{"compound": "Bi2TaO5F", "space_group": "Pca21", "method": "r²SCAN", "calculated minimum vertical gap between the valence and conduction bands [eV]": 3.04, "calculated E_g^SOC [eV]": 2.48}